Within PET-OMat-S (machine-learned potential), TiTa2Mo in Fm-3m is found to have a Debye temperature derived from elastic moduli of 231.1 K. Ta2Cr in I4/mmm was studied in HSE12, where its Debye temperature derived from elastic moduli equals 248.2 K. Within PET-OMAD-S (machine-learned potential), B8AsP3Sb4 in #5 is found to have a Debye temperature derived from elastic moduli of 568.6 K. Within PBEsol, RhAu4 in #71 is found to have a Debye temperature derived from elastic moduli of 198.8 K. Mg3Zn3Se5Te in #156 was studied in PBEsol, where its Debye temperature derived from elastic moduli equals 239.2 K. Within r2SCAN, Ca2Cu2Cr2TeS5 in #6 is found to have a Debye temperature derived from elastic moduli of 335.8 K. Within PBEsol, Mn5Pt4Au in #123 (remark: not the ground state) is found to have a Debye temperature derived from elastic moduli of 291.6 K. Sc2SbBi in #166 was studied in PBEsol, where its Debye temperature derived from elastic moduli equals 251.4 K. Ba3As2Bi in #189 was studied in r2SCAN, where its Debye temperature derived from elastic moduli equals 163.7 K. Within r2SCAN, HfNb4 in #12 (on the lattice of TiNb4) is found to have a Debye temperature derived from elastic moduli of 258.6 K. Within PBEsol, ScS2 in #12 is found to have a Debye temperature derived from elastic moduli of 434.1 K. Within PET-MAD-S 1.6+D3(BJ) (machine-learned potential), In3GaP2Sb2 in #8 is found to have a Debye temperature derived from elastic moduli of 249.6 K. La4ZnAg5 in Amm2 was studied in PBEsol, where its Debye temperature derived from elastic moduli equals 178.5 K. Cu3Au-type VPt3 was studied in r2SCAN, where its Debye temperature derived from elastic moduli equals 346.7 K. In6PAs5 in #21 was studied in SOGGA11, where its Debye temperature derived from elastic moduli equals 205.9 K. Within PBEsol, LiLa2AuO2Se2 in P-4m2 is found to have a Debye temperature derived from elastic moduli of 269.2 K. TaPtCoZn in #216 was studied in r2SCAN (remark: not the ground state), where its Debye temperature derived from elastic moduli equals 307.3 K. BiSF in #186 was studied in PET-MAD-S 1.6+D3(BJ) (machine-learned potential), where its Debye temperature derived from elastic moduli equals 211.8 K. MnFePdNi in Pmmm was studied in PET-OMat-S (machine-learned potential), where its Debye temperature derived from elastic moduli equals 357.3 K. CaCuBi in #62 was studied in PET-OMat-S (machine-learned potential), where its Debye temperature derived from elastic moduli equals 204.8 K. Within r2SCAN, Y4CoIrPd in P2/m is found to have a Debye temperature derived from elastic moduli of 256.7 K. Within PBEsol, Mo3Ir4Co in #35 is found to have a Debye temperature derived from elastic moduli of 412.3 K. Within PET-OMat-S (machine-learned potential), TaIr3 in #59 is found to have a Debye temperature derived from elastic moduli of 371.3 K. Within r2SCAN, SrNi2In2 in #12 is found to have a Debye temperature derived from elastic moduli of 243.4 K.